Cu substituting for Ru at the Σ7 (321)[-111] symmetric tilt grain boundary in CsCl-type RuAl, substituting for Ru 2.2 Å from the boundary plane, one solute atom per 1.00 nm²
functional: r2SCAN
remark: not checked against measurements
E_seg relative to a substitutional site in bulk RuAl (negative if bound): -0.08 eV